triclinic C₁₃H₈AgF₃N₄O₃S₂ (#2)
functional: r2SCAN+rVV10
single-crystal elastic constant C24: 2.5 GPa
single-crystal elastic constant C25: -5.8 GPa
single-crystal elastic constant C26: -8.7 GPa
single-crystal elastic constant C34: -6.0 GPa
single-crystal elastic constant C35: -4.5 GPa
single-crystal elastic constant C36: -12.4 GPa